Calculated properties

According to RPBE on r²SCAN+rVV10 geometries, the W(110)/w-Al<sub>0.67</sub>Sc<sub>0.33</sub>N(0001)/W(110) capacitor in short circuit (8 cation planes thick, ordered alloy with zigzag chains of the rarer cation, bcc W strained to fit the film, abrupt single-domain model, with 1/3 N added for each outermost cation at its top interface, polarized toward the top interface) (remark: not checked against measurements) has a ΔΦ<sub>Bn</sub> (top interface, vs. stoichiometric interface) of 0.09 eV.

According to r²SCAN+rVV10, a free-standing (100) film of 8 cation layers cut from tetragonal (P42/nmc) Hf0.5Zr0.5O2 (indexed on a 3.6 × 3.6 × 5.2 Å cell, Hf and Zr in alternate planes, with 1 × (O added as a peroxide) on each face per 37 Å² cell) (remark: not checked against measurements; it may have no barrier to the lower form; only metastable) has a cation interlayer distance d_1,2, counted from the higher-vacuum-level face of 1.460 Å, a cation interlayer distance d_2,3, counted from the higher-vacuum-level face of 1.981 Å, a cation interlayer distance d_3,4, counted from the higher-vacuum-level face of 1.720 Å, a cation interlayer distance d_4,5, counted from the higher-vacuum-level face of 1.853 Å, a cation interlayer distance d_5,6, counted from the higher-vacuum-level face of 1.716 Å and a cation interlayer distance d_6,7, counted from the higher-vacuum-level face of 1.993 Å.

According to PBEsol + Landauer transport, Ag at the Σ5 (210)[001] symmetric tilt grain boundary in bcc W (taking the place of tungsten atoms, 1.11 solute atoms per square nanometre) (remark: the same calculation in r2SCAN missed its lab check on pure metals' clean boundaries; may not be converged) has a Δγ<sub>GB</sub> (specific resistance change from the clean GB) of 0.090 fΩ m², a RA of 1.42 fΩ m², an average electron reflection coefficient of 57.1 % and a Landauer conductance per unit area of 0.4013 ×10¹⁵ S/m².

At the optB86b-vdW on r²SCAN geometries level, interstitial Ta diffusion in V<sub>2</sub>N [P-31m, trigonal] (remark: not checked against measurements; a lower path may be missing) shows an activation energy for migration within the (001) plane of 1.76 eV, an upper-bound activation energy for migration in three dimensions of 2.63 eV, a solution energy at the highest saddle point, relative to bulk Ta of 7.13 eV and a direct interstitial hopping barrier (no intermediate substitutional configuration) of 2.48 eV.

At the r²SCAN-D4//ωB97X-D3(BJ) level, the reaction TeCl(NiPr<sub>2</sub>)(g) + e⁻ → TeCl⁻(g) + NiPr<sub>2</sub>(g) (remark: not checked against measurements) shows a reaction threshold energy from thermochemistry at 0 K of -0.43 eV.

According to r²SCAN+rVV10, the reaction TiH2* + F* + H2(g) → TiH3* + HF(g) at a top Ti atom (originally bonded to 4 O and 2 F) on fluorinated anatase TiO<sub>2</sub>(101) at an F density of 10.3 per nm² (1.16 nm² supercell) (remark: not checked against measurements; a state may be metastable) has a ligand uptake energy (negative = exothermic) of 2.70 eV.

At the DFT (r2SCAN) level, an extra Mg atom in hydrogenated amorphous silicon carbonitride (SiCN:H) with 21% H (charge 0, mean over cells) (remark: not checked against measurements; the glass is a bond-switching model; the guest binds to a flaw of the glass in some cells; a lower path may be missing; the glass settles at the lowest site, which raises the barrier) shows an overall barrier to travel 10 Å from the most stable position of 2.71 eV.

At the rev-vdW-DF2//r²SCAN+rVV10 level, the etch step (*O)SiF3 + SF4(g) → *OSF3 + SiF4(g) (SF4 breaking the last Si-O back bond; once the site has reacted with 1 HF) on low-quartz SiO<sub>2</sub> (0001) surface covered with geminal silanols at 9.7 OH groups per nm² (cell area 1.44 nm²) (remark: not checked against measurements) shows an E<sub>ads</sub> = E(surface + reactant) − E(surface) − E(reactant) of -0.27 eV, an E(separated products) − E(separated reactants) of 0.41 eV, a reaction energy ΔE at the most favourable site found (isolated reactants to isolated products) of -0.18 eV and an energy of the adsorbed products relative to the separated reactants of 0.32 eV.

According to rev-vdW-DF2, the band of the skeletal bend at CH bonded to two C and two Mo (2 modes per cell) at the reacting site after the step RuCp2 → Ru(C5H5)* + C5H5* on clean (110) surface of molybdenum (1.1 nm² surface cell) (remark: not checked against measurements; the product may have lower forms) has an infrared intensity I<sub>⊥</sub> (per cell, field perpendicular to the surface plane) of 0.1 km/mol.

At the DFT (r2SCAN) level, an O atom (bonded to 1 Ti at 1.99 Å and 2 Hf at 2.00 to 2.21 Å; 3.2 Å from the defect's centre; 1.9 Å into the monoclinic HfO2(001) from the electrode's outer plane) at C on O's site (1.5 Å outside the electrode's outer plane) in a stack of Ti<sub>3</sub>AlC–monoclinic HfO<sub>2</sub>–Ti<sub>3</sub>AlC junction with all three layers (001)-oriented (remark: one small model of the interface; atoms move off their sites; the stack's own moments are left out) shows a Bader charge on O in the ground state of -1.35 e and a change in the atom's electron count on creating its core hole, for bands within about 1 eV of the Fermi level of 0.00.

According to DFT (PBEsol), Hf<sub>0.5</sub>Zr<sub>0.5</sub>O<sub>2</sub>:Al,Mo (12.5 and 6.25 cat%, respectively) in the monoclinic P21/c phase (stress-free, Hf<sub>13</sub>Zr<sub>13</sub>Al<sub>4</sub>Mo<sub>2</sub>O<sub>64</sub> SQS supercell, one configuration) (remark: not checked against measurements) has a smallest of the three pseudocubic lattice parameters of 5.066 Å, an intermediate pseudocubic lattice parameter of 5.103 Å and a length of the longest pseudocubic cell edge of 5.298 Å.

At the rev-vdW-DF2 level, SiCl<sub>4</sub> on the Si-terminated IrSi(011) surface (axes b < a < c) with a precoverage of 5.1 F per nm² (supercell area of 1.57 nm²) (remark: this method missed its lab check on clean surfaces) shows a surface binding energy of the adsorbate, E<sub>b</sub> (negative if bound) of -0.45 eV and a shift in adsorption energy vs. the clean surface (positive if weaker) of -0.02 eV.

According to hybrid DFT (HSE06), H interstitial near the interface of SiO<sub>2</sub> and Si<sub>0.5</sub>Ge<sub>0.5</sub>(001) strained to Si (depth of 1.1 Å in amorphous SiO<sub>2</sub> from interface 2, 1 O neighbor(s) in charge state +1, 1 Si neighbor(s) in charge state -1) (remark: one site in one model; its rebonding leaves an atom further out short of a bond; this method missed its lab check) has an E(0/-1) − E<sub>V</sub>, with E<sub>V</sub> of amorphous SiO<sub>2</sub> of 4.92 eV and a separation between the amorphous SiO<sub>2</sub> conduction-band edge and the 0/-1 trap level, E<sub>C</sub> − E<sub>t</sub> of 2.56 eV.

At the HSE06 on r²SCAN geometries level, Si<sub>3</sub>Ge (P-4m2) doped with vanadium to 7.5×10²⁰ cm⁻³ (6.25% of the germanium sites) (neutral dopants arranged periodically in an ordered alloy, fixed undoped r2SCAN cell, without spin-orbit interaction) (remark: not checked against measurements) shows an energy shift on doping of the lowest component of the split valence band maximum in the majority-spin channel of -0.242 eV, a spectral weight of the lowest level of the split valence band edge (majority spin) of 79 %, a doping-induced energy shift of the second-lowest VBM sublevel, majority spin of 1.319 eV and a spectral weight of the 2nd-lowest sublevel of the split VB edge for majority spin of 11 %.

At the optB88-vdW//rev-vdW-DF2 level, the reaction HI* → H* + I* on Ru(0001) precovered with 1.9 (MeCp) per nm² (supercell area of 1.59 nm²) (remark: not checked against measurements) shows a surface reaction energy ΔE, each adsorbate in its own cell of -2.34 eV.

According to DFT (r2SCAN), Si<sub>Ga</sub>–Fe<sub>Ga</sub> in beta-Ga<sub>2</sub>O<sub>3</sub> [C2/m, monoclinic] (lowest-energy configuration for each charge state) (remark: the pair may not be bound; not checked against measurements) has a relaxation volume at charge +2, Fermi level at the top of the valence band of -5.4 Å³ and a charge-state +2 relaxation volume, Fermi level pinned to the conduction band edge of 9.1 Å³.

At the optB88-vdW//rev-vdW-DF2 level, H<sub>2</sub> adsorbed on (111)-oriented, Al/Sc-terminated Al<sub>3</sub>Sc after predeposition of 16.4 Al atoms per nm² (supercell area of 1.16 nm²) (remark: the same calculation in rev-vdW-DF2 missed its lab check on clean surfaces) shows a surface binding energy of the adsorbate, E<sub>b</sub> (negative if bound) of -0.07 eV.

At the ωB97M-V//r²SCAN+rVV10 level, SiHCl3 adsorbed on GaN(0001), with OH on three in four of the top Ga atoms and H2O on the rest (coverage 0.95 per nm², reacted: split into SiOH2Cl2 (with OH from the surface, unbound) and Cl (on Ga), 1 Si-Cl bond opened) (remark: not checked against measurements; the slab has an unscreened polarization field; the surface is metastable, as it has a lower form; other products may be lower) shows an adsorption energy of the reacted state relative to the gas-phase molecule (negative if exothermic) of -1.52 eV.

According to r²SCAN+rVV10, a C atom (bonded to H, 2 C and Ru; one of 4 alike) of intact adsorbed Ru(EtCp)2 on bare monoclinic HfO2(001) (coverage 0.95 per nm²) (remark: the surface is metastable, as it has a lower form; partly dissociated, with a bond stretched by over 18%; a bond of the surface opens) has a C-H bond distance of 1.08 Å, a shortest C–C bond length of 1.42 Å, a longest C–C bond of 1.45 Å, a C-Ru bond distance of 2.13 Å and a vertical position with respect to the top non-H surface atom prior to adsorption of 4.1 Å.

According to hybrid DFT (HSE06), Cu<sub>i</sub> in cubic La<sub>2</sub>O<sub>3</sub> [Ia-3, cubic] (remark: a lower state may be missing; the carriers may be the host's own; a charge may not be stable; a further charge may be stable; this method missed its lab check) has a lowest stable defect charge state of -1 e.

At the B2GP-PLYP-D3(BJ)//ωB97X-D3(BJ) level, the gas-phase dissociative electron attachment e⁻ + PdCl2(cod) → PdCl(cod) + Cl⁻ (cod: 1,5-cyclooctadiene) (remark: not checked against measurements) shows a reaction threshold energy from thermochemistry at 0 K of -0.49 eV.

At the HSE06 on r²SCAN geometries level, a Zn atom (bonded to 4 O; 2.35 Å from the defect) at an O vacancy with one H 3.9 Å away (charge -1; as H on metal; the missing O was bonded to 4 Zn; the metals nearest to the vacant site are Zn at 1.6 Å, Zn at 1.8 Å, Zn at 1.9 Å, Zn at 2.1 Å and Zn at 2.9 Å) in a-Ga-Zn-O (cation ratio Ga:Zn = 1:2) (remark: such values missed their lab check; a learned potential made the glass; it may ionize in a larger cell; metals trap two of the electrons, and in HSE06 such forms are almost never as stable as charge +1) shows a zinc-67 quadrupolar coupling C_Q of 29.8 MHz.

According to DFT (r2SCAN), tetragonal (P42/nmc) Hf0.25Zr0.75O2 with Al on 12.5% of the cation sites and compensating vacancies on 3.12% of the O sites (stress-free, one quasi-random Zr21Hf7Al4O62 cell) (remark: not checked against measurements; the tetragonal cell is distorted, and is tetragonal only on average) has a tr(ε<sub>∞</sub>)/3 of 4.74.

At the r²SCAN+rVV10 level, one Br atom on free-standing graphene with a 21.8° tilt boundary of pentagons and heptagons (at the transition state for passing through) (remark: bonds of the sheet break open; within the noise) shows a 3rd highest normal-mode wavenumber of the guest with the substrate frozen, imaginary modes negative of -73 1/cm.

According to r²SCAN ΔSCF on r²SCAN+rVV10 geometries, a surface Cu atom (bonded to O, and to C, O and Mo of the adsorbate; 0.7 Å below the adsorbate-free surface's top heavy atom) beside intact adsorbed Mo(CO)6 on bare Cu2O(111) (coverage 0.81 per nm²) (remark: its lab check passed, but had no case like this; another termination may be more stable; the surface is metastable, as it has a lower form; partly dissociated, with a bond stretched by over 18%; includes a rearrangement of the slab; its calibration, in a metal, may not carry over; a bond of the surface opens; less sure for a transition metal in a compound) has a Cu 2p3/2 binding energy (referenced to the vacuum level of the adsorbate-free surface, calibrated to one measured line) of 938.08 eV.

According to HSE06 ΔSCF, a Zr atom (bonded to 1 H at 1.88 Å and 8 O at 2.11 to 2.62 Å; bonded to the added H; 4.0 Å into the orthorhombic Hf0.5Zr0.5O2 from the interface) at interstitial H (charge -1; 4.2 Å into the orthorhombic Hf0.5Zr0.5O2 from the interface) in a stack of orthorhombic-phase (100) Hf<sub>0.5</sub>Zr<sub>0.5</sub>O<sub>2</sub> on top of a-SiO<sub>2</sub> (remark: atoms' shifts narrowly missed their lab check; one small model of the interface; the alloy is an ordered stand-in) has a Zr 3d BE shift with respect to the mean line of pristine o-Hf<sub>0.5</sub>Zr<sub>0.5</sub>O<sub>2</sub> of -0.48 eV.

According to PBEsol on HSE06 geometries, V<sub>As</sub>–Be<sub>Ga</sub> in GaAs (charge +1, spin 1/2, about Cs symmetry, nucleus: As with 4 Ga at 2.45 to 2.46 Å, 6.19 Å from the atom with the most spin) (remark: this charge is never the stable one; the isotropic part lacks core polarization; in a test radical the isotropic part was over 25% off the all-electron value) has an isotropic hyperfine coupling to arsenic-75 of 28.4 MHz and a ⁷⁵As anisotropic HFCC (A∥ − A<sub>iso</sub>)/2 of 4.33 MHz.

At the ωB97M-V/SMD//B3LYP-D4 level, the aqueous oxidation of the Al-Sb bond of AlCl2(H2O)-SbH2 (a cluster model of AlSb) by Br2 (3 further explicit waters, etchant at 1 mol/L, one-step oxidation) (remark: this method missed its lab check; no saddle was found, so a constrained structure stands in for it; includes the metal's uptake of water; the metal may hold too few waters) shows a Gibbs energy of the transition state relative to the separated reactants (Sb-Br forms, Al-Sb breaks and Br-Br breaks, 25 °C) of 7.9 kJ/mol.

According to transition-state theory on rev-vdW-DF2//r²SCAN+rVV10, the reaction GaCl3(g) → GaCl2* + Cl* (dissociative adsorption; GaCl2 goes to the Ge rest atom and Cl to the Ge adatom) at an adatom and the nearest rest atom (bare Ge and bare Ge) on clean Ge(111)-2×2 with adatoms (1.66 nm² cell) (remark: r2SCAN+rVV10 missed its lab check on barriers) has a log10 of the rate constant in s⁻¹ from the adsorbed state at 300 °C of 9.2, a log10 of the rate constant in s⁻¹ from the adsorbed state at 400 °C of 9.6 and a log10 of the rate constant in s⁻¹ from the adsorbed state at 500 °C of 10.0.

At the dielectric-dependent r²SCAN hybrid on r²SCAN geometries level, Ga substituting for Al at an undissociated basal screw dislocation in AlN [P6<sub>3</sub>mc, hexagonal] (Burgers vector 1/3⟨11-20⟩, line along ⟨11-20⟩, core structure: shuffle set, in the middle of a six-membered ring, one defect per 12.4 Å of line) (remark: the same calculation in r2SCAN missed its lab check in Si) shows an E<sub>b</sub> to the dislocation (q = 0, E<sub>b</sub> > 0 attractive) of 0.22 eV.

At the RPBE on r²SCAN geometries level, interstitial Co diffusion in ZrSi<sub>2</sub> [Cmcm, orthorhombic] (c < a < b setting) (remark: not checked against measurements) shows an energy barrier for migration parallel to [001] of 3.46 eV, an upper bound on E<sub>m</sub> for in-plane migration in (010) of 3.49 eV, an upper-bound activation energy for migration in three dimensions of 4.70 eV and a solution energy at the highest saddle point, relative to bulk Co of 2.22 eV.

According to harmonic transition-state theory on rev-vdW-DF2, the reaction SiH3N(CH3)2* → N(CH3)2* + SiH3* on Si-terminated CoSi2(111) precovered with 3.4 acac per nm² (1.49 nm² cell, acac: acetylacetonate) (remark: this method missed its lab check on clean surfaces' barriers; the layer has a lower arrangement that the search missed; the surface itself rearranges; counts from the reactant's rearranged layer; the top may be too high, as its layer is in a higher form than the reactant's; may be too fast, as any rise to the separated fragments isn't counted) has a log10(s<sub>r</sub>) at 300 °C, with s<sub>r</sub> the reactive sticking coefficient without blocking by the layer of -19.0.